{"compound": "elementary step *SiCl₂F → *SiClF + *Cl on the Ni/Si-terminated (010) facet of NiSi in the cell setting with b < a < c", "method": "harmonic transition-state theory on r²SCAN+rVV10//rev-vdW-DF2", "remark": "the same calculation in rev-vdW-DF2 missed its lab check on barriers", "log10 of the forward rate constant in s⁻¹ (200 °C)": 11.5, "log10 of the forward rate constant in s⁻¹ (300 °C)": 11.6, "log10 of the forward rate constant in s⁻¹ (400 °C)": 11.7, "log10 of the backward rate constant in s⁻¹ (300 °C, per site at unit coverages)": 4.8}
{"compound": "free pair of neutral sulfur and technetium atoms", "system": "lowest state found, referenced to the free atoms", "method": "scalar-relativistic CCSD(T)", "remark": "not checked against measurements", "interaction energy (1.3 Å apart) [eV]": 24.41, "interaction energy (1.4 Å apart) [eV]": 13.59, "interaction energy (1.5 Å apart) [eV]": 6.809, "interaction energy (1.6 Å apart) [eV]": 2.486, "interaction energy (1.8 Å apart) [eV]": -1.978, "interaction energy (2 Å apart) [eV]": -3.651}
{"compound": "gas-phase reaction Pt(MeCp)Me3 + HF → Pt(MeCp)Me2F + CH4", "method": "CCSD(T)//PBE0-D3(BJ)", "remark": "not checked against measurements; the barrier from the reactants' complex may be much higher", "activation enthalpy at 298 K (one step, from separated reactants) [kJ/mol]": 158.6}
{"compound": "SiHCH₃* dissociation into CH₃* and SiH* on the Co/Si-terminated CoSi(100) surface", "method": "harmonic transition-state theory on RPBE//rev-vdW-DF2", "log10 of the forward rate constant in s⁻¹ (200 °C)": 1.1, "log10 of the forward rate constant in s⁻¹ (300 °C)": 3.1, "log10 of the forward rate constant in s⁻¹ (400 °C)": 4.5, "log10 of the backward rate constant in s⁻¹ (300 °C, per site at unit coverages)": 8.4}